{"formula": "monoclinic Nb₃AgO₈", "sg": "Cm, No. 8", "xc": "HISS", "calculated maximum bandgap in the neighbourhood of the Fermi energy [eV]": 4.107, "calculated energy separation between the highest filled and lowest empty states [eV]": 4.107, "GH [GPa]": 44.27, "polycrystalline Young's modulus (Hill) [GPa]": 119.9, "νH": 0.354}